## InGaZnO₄ with an amorphous structure, O atom (bonded to 3 In and 1 Ga at 1.90 to 2.37 Å), defect-free, quenched sample 3
r²SCAN with semicore states results
remark: such values missed their lab check; a learned potential made the glass; the sign means little, as η is near 1
¹⁷O quadrupolar coupling constant C_Q: 2.64 MHz